tetragonal ordered Ga₀.₂Al₀.₈N (110) surface (space group I4/m), 13.7 Å film / DFT-HSE06 / VBM depth below vacuum: 5.81 eV
rhombohedral Al1 Au4 Mg1 Zn2 (space group R3̄m) / PET-OMat-S (machine-learned potential) / arithmetic mean of the Voigt and Reuss shear moduli: 14.65 GPa / aggregate Young's modulus Y (VRH): 41.85 GPa / single-crystal elastic constant C11: 138.9 GPa / single-crystal elastic constant C12: 89.22 GPa / single-crystal elastic constant C13: 71.16 GPa / single-crystal elastic constant C33: 135.6 GPa
Sc4PS4 (space group I4/m), (110) surface, 17.3 Å film / DFT-r2SCAN / γ_surf: 1.11 J m⁻²
ZrRuCoAl (space group Imm2) / vdW-DF3-opt1 / volume: 14.4 Å^3/atom
D022 titanium trialuminide (space group I4/mmm) / OFR2 / density of electronic states g(E) within roughly 0.4 eV on either side of the Fermi level: 0.450 states/eV per atom
tetragonal ordered BaAu₃Si₀.₅Ge₀.₅ (space group P4mm) / DFT-PBEsol / heat of formation: -0.55 eV atom⁻¹
trigonal O6 Ru1 Te1 Tl1 (space group P312) / BEEF-vdW / density of electronic states g(E) within roughly 0.4 eV on either side of the Fermi level: 0.389 states/eV per atom / spin polarisation in the vicinity of the Fermi level: -31.77 % / highest spin magnetic moment among all atomic sites: 1.086 μ_B
Ca3LaY3Te8 (space group R-3m), W substituting for Y, 1 in 6 / HSEsol / density of electronic states g(E) within roughly 0.4 eV on either side of the Fermi level: 0.278 states/eV per atom
cubic Mn1 Ni3 Se4 (space group P4̄3m) / optB86b-vdW (remark: doubtful: it includes the strain energy of another functional's geometry) / heat of formation: -0.33 eV atom⁻¹
orthorhombic ordered AlP₀.₄As₀.₂Sb₀.₄ (space group Imm2), neutral antisite As on the Sb sublattice (As_Sb), 70-atom cell, from the pure elements / MS-PBEl (remark: doubtful: it includes the strain energy of another functional's geometry) / energy of formation: -0.94 eV
cubic Al2 Cu1 Ni1 (110) surface (space group Fm3̄m), 6.2 Å film / DFT-r2SCAN / density of electronic states g(E) within roughly 0.2 eV on either side of the Fermi level: 0.386 states/eV per atom
cubic F6 Hg1 K1 Li1 Rb1 (space group F4̄3m) / DFT (LDA) / volume: 13.8 Å^3/atom
Cs2ZnP2Se6 (space group P-1), Ga substituting for Zn, 1 in 4 / DFT-HSE06 (remark: doubtful: the cells may be in different spin or electronic states, so their differences needn't come from the stated change) / computed largest eigenvalue gap in the neighborhood of the Fermi level: 1.784 eV / computed gap between the highest occupied and lowest unoccupied levels: 0.000 eV
TeI4 (space group P-1), neutral I vacancy (site 4 of 4), 30-atom cell / optB88-vdW / cell spin magnetic moment: 1 μ_B / highest spin magnetic moment among all atomic sites: 0.400 μ_B
tetragonal Mg2 Rh2 Sr1 (space group I4/mmm), neutral H at an interstitial site (Hᵢ), 25-atom cell / DFT-HSE06 / density of electronic states g(E) within roughly 0.4 eV on either side of the Fermi level: 0.268 states/eV per atom
Hf2Ge (space group I4/mcm), Re substituting for Hf, 1 in 16 / SOGGA11 / density of electronic states g(E) within roughly 0.4 eV on either side of the Fermi level: 0.444 states/eV per atom